Simulation summary

## TiZrHf2O8 in P2, no. 3
DFT (PBEsol) results
mean electron mass: 0.82 electron masses

## ZnMg2O3 in P-3m1, no. 164, -0.8% uniaxial strain parallel to [1-100]
GLLB-SC results
mean electron mass: 0.39 electron masses

## CsAsF6 in R-3
DFT (PBE) results
mean electron mass: 0.86 electron masses

## MgPbBr2I2 in Pmm2, no. 25
vdW-DF-cx results
mean electron mass: 0.98 electron masses

## Al4Ga2PAs5 in P3m1, no. 156
SCAN results
mean electron mass: 0.12 electron masses

## BiCu2SbS4 in P21/m, no. 11, +2.4% uniaxial strain parallel to [010]
DFT (PBE) results
mean electron mass: 0.41 electron masses

## PtHfS4 in P2/m, no. 10, -4.5% uniaxial strain parallel to [001]
PBE+D3(BJ) results
remark: doubtful
mean electron mass: 0.42 electron masses

## ordered W0.5Mo0.5S2, isolated sheet
DFT (PBEsol) results
mean electron mass: 0.42 electron masses

## InTl2SbS4 in P-42c, no. 112
PW91 results
remark: doubtful
mean electron mass: 0.42 electron masses

## V2NbTaO10 in Pm, no. 6, -2% uniaxial strain parallel to [010]
DFT (PBE) results
mean electron mass: 2.12 electron masses

## HfZr3O8 in Pm, +1.2% biaxial strain in the (001) plane
DFT (PBE) results
remark: doubtful
mean electron mass: 1.71 electron masses

## Te3MoO12 in R-3, no. 148, (0001) in-plane biaxial strain of +1%
optB88-vdW results
mean electron mass: 0.58 electron masses